First-principles data

PBEsol on HSE06 geometries predicts that Os on Ga's site in InGaZnO4 (space group P2/m) (Ga and Zn ordered in rows, charge +2, spin 1/2, about Cs symmetry, nucleus: Ga with 4 O at 1.87 to 1.93 Å, 3.19 Å from the atom with the most spin) has a ⁶⁹Ga nuclear quadrupole coupling eQV_zz/h of 11.8 MHz and a local spin population from Voronoi analysis of -0.003 electrons.
PBEsol on HSE06 geometries predicts that a Ga-site vacancy in hexagonal gallium(III) nitride (charge -2, spin 1/2, about Cs symmetry, nucleus: Ga with 4 N at 1.95 to 1.96 Å, 3.49 Å from the atom with the most spin) has a ⁶⁹Ga nuclear quadrupole coupling eQV_zz/h of 2.47 MHz and a local spin population from Voronoi analysis of -0.001 electrons.
DD-PBE0 on HSE06 geometries gives a Cr substitutional on Ga in β-gallium(III) oxide (space group C2/m, No. 12) (charge +2, spin 1/2, on the Ga site with 4 O at a mean 1.84 Å, about Cs symmetry, nucleus: Ga with 6 O at 1.90 to 2.14 Å, 3.33 Å from the atom with the most spin) a ⁶⁹Ga nuclear quadrupole coupling eQV_zz/h of -11.3 MHz and a local spin population from Voronoi analysis of 0.002 electrons.